r²SCAN gives the tetragonal SmMn₂Si₂(101) surface (I4/mmm, tetragonal) (half a plane of Sm termination above Mn) a directionally averaged tensile surface stress of 0.1 N/m.
r2SCAN+rVV10 with HSE06 band edges predicts that Re on Mo's site in Mo2Se3S (P3m1) (site 1b at 1/3 2/3 0.49) (remark: further charges may be stable) has an unpaired-electron count n_unp at a net charge of +1 of 0.00 and an unpaired-electron count n_unp at a net charge of 0 of 1.
r2SCAN+U gives the neutral Co vacancy in cubic cobalt(II,III) oxide (lattice site 8a (0.12 0.12 0.12), μ_Co at the Co-rich limit) a formation enthalpy of 4.99 eV.
r²SCAN gives a (0001) slab of rhombohedral silicon hexaboride (SiB₆) (R-3m, rhombohedral) (Si termination above 3 B) a work function of 4.65 eV.
r2SCAN+rVV10 with HSE06 band edges predicts that a Se-for-Cl substitution in monoclinic C₁₄H₁₄Cl₂N₄Zn (P2₁, monoclinic) (site 2a: 0.39 0.02 0.13) has a 0–0 transition energy for hole capture starting from charge state -1 of 2.81 eV, a Franck–Condon shift for hole capture at charge -1 of 0.40 eV, a ⟨ħω⟩ (h⁺ capture, initial q = -1) of 73 meV, a classical energy barrier for hole capture by multiphonon emission at charge -1 of 3.64 eV, a peak photon energy emitted if hole capture by the -1 charge state is radiative of 2.41 eV and a luminescence band width at 300 K for capture of a hole by the defect with charge -1 of 0.43 eV.
HSE06 predicts that the complex formed by a C-for-Al substitution and a C-for-Al substitution in corundum (alumina) (remark: the host may rearrange around C_Al–C_Al(0); C_Al–C_Al(0) may not be converged) has an Eb (Fermi energy at mid-gap, positive means attraction) of 3.94 eV and an Eb (neutral pair from neutral constituents, positive means attraction) of 5.34 eV.
r2SCAN with HSE06 band edges predicts that the Cs vacancy in monoclinic CsLiCN₂ (P2/c, monoclinic) (remark: further charges may be stable) has an emission bandwidth at 300 K for electron capture by a center of charge 0 of 0.57 eV.
r2SCAN+U predicts that the triclinic NbVF₆(101) surface (P-1, triclinic) (half a plane of F termination above F) has a displacement of surface fluorine atoms away from the middle of the slab of -0.12 Å.
r²SCAN gives the rhombohedral Sc₈CO₃N₃(10-11) surface (R-3m, rhombohedral) (O₂N termination above 4 Sc and, on the other side, 4 Sc termination above CON₂) a mean specific surface energy of 2.40 J/m² and an average of the principal surface stresses (mean of both faces, tension positive) of -1.4 N/m.
RPA+ on HSE06's orbitals predicts that V_O migration in polar orthorhombic hafnium oxide (+2 charge state) (remark: not checked against measurements) has an activation barrier for one jump of 2.65 Å (third-shortest jump length) of 0.77 eV.
r²SCAN gives the (001) surface of SrZnO2 (Pnma) (ending in O over SrZn) a displacement of surface oxygen atoms away from the middle of the slab of -0.20 Å.
r²SCAN gives the cubic Rb₃YF₆(110) surface (Fm-3m, cubic) (2 F termination above Rb₃YF₂) a computed surface electronic gap of 6.30 eV.
r²SCAN predicts that Mg on Hf's site next to Si on Hf's site in HfZrO4 (Pc) (an ordered alloy) has a metastable charge-state transition level (1-/2-) referenced to the VBM of 0.64 eV and a metastable charge-state transition level (2-/3-) referenced to the VBM of 4.43 eV.
r²SCAN gives triclinic ScTi₉N₉ (P-1, triclinic) a nearest-neighbour Ti–N distance of 2.05 Å and a nearest-neighbour Sc–N distance of 2.17 Å.
HSE06 predicts that a Ca-for-K substitution in cubic KSrCoH₆ (F-43m, cubic) (remark: further charges may be stable) has a charge-state transition level (1+/0) referenced to the VBM of 3.98 eV and a charge-state transition level (1+/0) under the CBM of 0.40 eV.
DD-RSH-CAM gives a Li-on-Mg antisite in orthorhombic LiMg₂InSe₄ (Pmn2₁, orthorhombic) a charge-state transition level (1+/1-) referenced to the VBM of 1.03 eV and a charge-state transition level (1+/1-) under the CBM of 2.88 eV.
r2SCAN+rVV10 with HSE06 band edges gives a Na-for-Sb substitution in antimonselite (antimony selenide) (4c site (0.03, 0.25, 0.17), most favorable growth conditions for this defect) (remark: further charges may be stable) a ΔHf (EF = E_VBM + Eg/2) of 0.04 eV.
r2SCAN+rVV10 with HSE06 band edges predicts that an Al-for-As substitution in orthorhombic As₂SO₆ (P2₁2₁2, orthorhombic) (at the allowed chemical potentials that minimize its formation energy) (remark: further charges may be stable) has a ΔHf (EF = E_VBM + Eg/2) of 2.42 eV.
r²SCAN predicts that the trigonal CaZn₂F₆(10-11) surface (P-31m, trigonal) (F termination above F and Zn) has a computed surface electronic gap of 5.13 eV.
r²SCAN predicts that the spinel Cu₂GeO₄(112) surface (half a plane of O termination above half a plane of Cu, half a plane of O and O, from the bulk band edges) has an IP of 6.92 eV.
r2SCAN with HSE06 band edges gives O on N's site in orthorhombic ZnSiN2 (Pna21) (site 4a at 0.06 0.6 0.35, in the growth that favours it most) (remark: further charges may be stable) a ΔHf (EF = E_VBM + Eg/2) of 0.48 eV.
r²SCAN predicts that the (001) surface of TiTaN2 (P4/mmm) (ending in TiN over TaN and, on the other side, ending in TaN over TiN) has a mean specific surface energy of 1.48 J/m² and an average of the principal surface stresses (mean of both faces, tension positive) of 5.9 N/m.
r2SCAN with HSE06 band edges predicts that a Sb-for-Te substitution in trigonal CaTiTeO₆ (P312, trigonal) (at the allowed chemical potentials that minimize its formation energy) (remark: further charges may be stable) has a ΔHf (EF = E_VBM + Eg/2) of 1.29 eV.
r²SCAN predicts that the complex formed by a N self-interstitial and an In-for-Ga substitution in α-gallium nitride has an Eb ((In_Ga–Nᵢ)²⁺ from In_Ga⁰ + Nᵢ²⁺, positive means attraction) of -0.13 eV, an Eb ((In_Ga–Nᵢ)¹⁺ from In_Ga⁰ + Nᵢ¹⁺, positive means attraction) of -0.24 eV and an Eb ((In_Ga–Nᵢ)⁰ from In_Ga⁰ + Nᵢ⁰, positive means attraction) of -0.19 eV.